As measured, FeRh (Pm-3m) has a saturation moment per atom of 1.85 μB (CsCl-type, polycrystal, 52.0 at.% Rh; high-temperature ferromagnetic phase, extrapolated to 0 K, magnetization). DFT-r2SCAN predicts that B2 FeRh (Pm-3m) has a magnetization M of 2.21 μ_B/atom. DFT-r2SCAN gives InAl3O6 (Pna2_1, orthorhombic) a magnetization M of 0.00 μ_B/atom. DFT-r2SCAN predicts that CaAuBi (F-43m) has a magnetization M of 0.00 μ_B/atom. DFT-r2SCAN gives NaMgVO4 (R-3) a magnetization M of 0.00 μ_B/atom. r2SCAN+rVV10 gives TlMgCl3 (P63/mmc) a magnetization M of 0.00 μ_B/atom. r2SCAN+rVV10 gives B3 BeS a magnetization M of 0.00 μ_B/atom. DFT-r2SCAN gives Mn5Fe13Ga7Ge3 (Pmm2) a magnetization M of 1.72 μ_B/atom. DFT-r2SCAN predicts that AgMo6S8 Chevrel phase has a magnetization M of 0.00 μ_B/atom. DFT-PBEsol predicts that Ca2H2S3 (P-3m1, trigonal) has a magnetization M of 0.00 μ_B/atom. DFT-r2SCAN gives PbTm2S4 (Pnma, orthorhombic) (remark: 4f moments left out) a magnetization M of 0.00 μ_B/atom. DFT-r2SCAN predicts that LuYAl2O6 (R3, rhombohedral) has a magnetization M of 0.00 μ_B/atom. HSE06+D3 predicts that In2GaAs3 (I-4m2, tetragonal) has a magnetization M of 0.00 μ_B/atom.